formula  symmetry  functional  incompressibility [GPa]
HgZnSeTe  R3m  Stillinger-Weber (force field)  56